| formula | space group | case | method | remark | ionization energy [eV] |
|---|---|---|---|---|---|
| Cd13Tl2Te16 | P-4m2 | (112) facet | r2SCAN+rVV10 | - | 5.37 |
| radium carbonate | Pmmn | (100) facet | r2SCAN+rVV10 | - | 4.55 |
| famatinite Cu3SbS4 | - | (001) facet | r2SCAN+rVV10 | - | 4.98 |
| NaBa4AgAs2Te2 | Pmmn | (001) surface | r2SCAN+rVV10 | - | 2.77 |
| U(HPO3)2 | P-3m1 | (0001) surface | r2SCAN+rVV10 | - | 4.35 |
| Cd7Sb2Te4 | C2/c | (106) surface | r2SCAN+rVV10 | - | 5.04 |
| ZrPbCa2O6 | P-1 | (001) facet | DFT (r2SCAN) | - | 4.53 |
| LiAl5O2N4 | P2/m | (100) surface | DFT (r2SCAN) | - | 5.52 |
| HfPb2O6 | P2/c | (010) facet | DFT (r2SCAN) | - | 7.38 |
| Mo4W2LiNa3Se8 | P-1 | (010) facet | DFT (r2SCAN) | - | 3.42 |
| CaBa2B2N4 | P21/c | (101) facet | r2SCAN+rVV10 | - | 3.14 |
| Ga3Al8IrO18 | P21/m | (100) surface | DFT (r2SCAN) | - | 5.44 |
| Sc2LiNaTe4 | R-3m | (0001) facet | r2SCAN+rVV10 | - | 3.89 |
| BeTm2O4 | Pnma | (210) facet | DFT (r2SCAN) | 4f levels left out | 5.90 |
| Al2SiTe | I-42d | (110) surface | r2SCAN+rVV10 | - | 5.14 |
| Ga4Al2O9 | C2/m | (100) surface | DFT (r2SCAN) | - | 7.06 |